crystal	space group	system	theory	electron work function [eV]
PbGe	No. 216	(110) face, 11.4 Å film	PBE	4.28